{"formula": "GST124", "case": "two-dimensional (2D) nanosheet", "xc": "LDA", "electron affinity [eV]": 4.3}
{"formula": "BiSbSeTe2", "case": "two-dimensional (2D) nanosheet, +4.5% uniaxial strain in its plane, at right angles to a shortest lattice vector", "xc": "r²SCAN", "electron affinity [eV]": 4.8}
{"formula": "hafnium disulfide", "case": "two-dimensional (2D) nanosheet", "xc": "HSE06@PBE", "electron affinity [eV]": 4.8}
{"formula": "gold(I) chloride", "case": "two-dimensional (2D) nanosheet", "xc": "PBE", "electron affinity [eV]": 3.6}
{"formula": "SnGeBi4Te8", "case": "sheet, +1% uniaxial strain along a shortest lattice vector", "xc": "PBEsol", "electron affinity [eV]": 4.4}
{"formula": "zirconium disulfide", "case": "two-dimensional (2D) nanosheet", "xc": "PBE", "electron affinity [eV]": 5.3}
{"formula": "LaOBiS2", "case": "two-dimensional (2D) nanosheet, +1.6% biaxial strain in its plane", "xc": "HSE06@PBE", "electron affinity [eV]": 4.3}
{"formula": "Sb2SeTe2", "case": "two-dimensional (2D) nanosheet", "xc": "LDA", "remark": "doubtful", "electron affinity [eV]": 4.4}
{"formula": "molybdenum ditelluride", "case": "two-dimensional (2D) nanosheet, +2.4% biaxial strain in its plane", "xc": "PBE", "electron affinity [eV]": 4.1}
{"formula": "WS2", "case": "sheet", "xc": "PBE", "electron affinity [eV]": 3.9}
{"formula": "phosphorus", "case": "two-dimensional (2D) nanosheet", "xc": "LDA", "electron affinity [eV]": 4.5}
{"formula": "PtPdSe2S2", "case": "two-dimensional (2D) nanosheet, +0.8% biaxial strain in its plane", "xc": "PBEsol", "remark": "doubtful: the cell may not be fully relaxed", "electron affinity [eV]": 4.5}